Simulation summary

SnSSe (P21/m, #11), atomically thin sheet, 1 monolayer by r2SCAN meta-GGA -> electron affinity 5.19 eV
CsGeBr2Cl (Cm, #8), (010) facet, 16.0 Å slab by HSE06@PBE -> electron affinity 2.99 eV
ordered CdS0.75Se0.25 (P3m1, #156), (11-20) facet, 8.5 Å slab by AM05 -> electron affinity 4.10 eV
alpha-cristobalite silicon dioxide (P41212, #92), (001) facet, 8.8 Å slab by HSE06@PBE -> electron affinity 3.92 eV; vs expt.: SiO2 (amorphous): electron affinity 0.9 eV (298 K)